Calculated properties

HSE06 predicts that a substitutional Pd impurity at the Hf site in m-HfO2 (total magnetic moment 1 μB for q = +1 and 0 μB for q = 0) (remark: the host also self-traps holes; such energies were too low in their lab check) has a vertical valence-band-to-defect transition energy, initial charge +1 of 1.54 eV. HISS predicts that a substitutional Sb impurity at the Si site in β-Si3N4 (total magnetic moment 0 μB for q = -1 and 1 μB for q = -2) (remark: it has rearranged away from the named sites; such values missed their lab check) has an optical ionization energy (vertical) for electron detrapping from charge -2 of 2.15 eV and an Eem^vert (h⁺ capture, initial q = -2) of 4.47 eV.